{"formula": "am-InGaZnO4", "case": "Ga atom (bonded to 4 O; 3.18 Å from the defect) at an O vacancy (charge +2; the missing O was bonded to 3 In; nearest metals In at 2.1 Å, In at 2.2 Å, In at 2.4 Å, Ga at 3.2 Å and In at 3.3 Å)", "xc": "HSE06 on r²SCAN geometries", "remark": "such values missed their lab check; a learned potential made the glass; the sign means little, as η is near 1", "⁷¹Ga quadrupole coupling constant (C_Q) [MHz]": -15.2}